Simulation summary

[PBE] TaWSi2 [No. 166]: D(E) averaged from about 0.2 eV below to about 0.2 eV above E_F = 0.752 states/eV per atom, average Fermi velocity = 4.540 10⁵ m/s
[LDA] ordered VS0.5Se1.5 [No. 156]: D(E) averaged from about 0.2 eV below to about 0.2 eV above E_F = 1.003 states/eV per atom, spin polarization P close to the Fermi level = -7.32 %, largest on-site spin moment = 0.217 Bohr magnetons
[PBEsol] IrCuAl [F-43m]: D(E) averaged from about 0.2 eV below to about 0.2 eV above E_F = 0.453 states/eV per atom, average Fermi velocity = 4.958 10⁵ m/s, G_H = 8.53 GPa, modulus of elasticity (Hill average) = 25.17 GPa, c11 = 187.4 GPa, c12 = 166.2 GPa
[PBE] TaReMo2P4 [Pmm2], -1% biaxial strain in the (001) plane: D(E) averaged from about 0.2 eV below to about 0.2 eV above E_F = 0.355 states/eV per atom, elastic strain energy = 3.928 meV per atom, average in-plane stress (tensile positive) = -4.355 GPa
[PW91] FeIrNi2 [Pmm2]: D(E) averaged from about 0.2 eV below to about 0.2 eV above E_F = 1.267 states/eV per atom, spin polarization P close to the Fermi level = -5.87 %, largest on-site spin moment = 2.780 Bohr magnetons
[AM05] ScTe [Fm-3m], on the lattice of ScSe: D(E) averaged from about 0.2 eV below to about 0.2 eV above E_F = 0.511 states/eV per atom, average Fermi velocity = 7.350 10⁵ m/s
[PBEsol] cubic rhenium trioxide, +2% axial strain along [001] at fixed cross-section (remark: doubtful): D(E) averaged from about 0.2 eV below to about 0.2 eV above E_F = 0.228 states/eV per atom
[vdW-DF2] TiPtTe4 [No. 10], at 2 GPa: D(E) averaged from about 0.2 eV below to about 0.2 eV above E_F = 0.528 states/eV per atom, spin polarization P close to the Fermi level = 25.91 %, largest on-site spin moment = 0.212 Bohr magnetons
[PBE] ZrCrS2 [No. 25], using the ZrWS2 cell parameters: D(E) averaged from about 0.2 eV below to about 0.2 eV above E_F = 0.506 states/eV per atom, average Fermi velocity = 2.533 10⁵ m/s, spin polarization P close to the Fermi level = 44.01 %, largest on-site spin moment = 2.416 Bohr magnetons
[revPBE] TiTaC2 [No. 123]: D(E) averaged from about 0.2 eV below to about 0.2 eV above E_F = 0.301 states/eV per atom, average Fermi velocity = 6.753 10⁵ m/s, G_H = 215.2 GPa, modulus of elasticity (Hill average) = 516.1 GPa, c11 = 562.8 GPa, c12 = 178.8 GPa
[PBE] HfPtSi2 [No. 31], -3% biaxial strain parallel to (100): D(E) averaged from about 0.2 eV below to about 0.2 eV above E_F = 0.359 states/eV per atom, elastic strain energy = 20.69 meV per atom, average in-plane stress (tensile positive) = -7.239 GPa
[PBE] Fe2AsCl, sheet, +1.6% uniaxial strain along a shortest lattice vector: D(E) averaged from about 0.2 eV below to about 0.2 eV above E_F = 0.431 states/eV per atom, spin polarization P close to the Fermi level = 47.98 %, largest on-site spin moment = 2.380 Bohr magnetons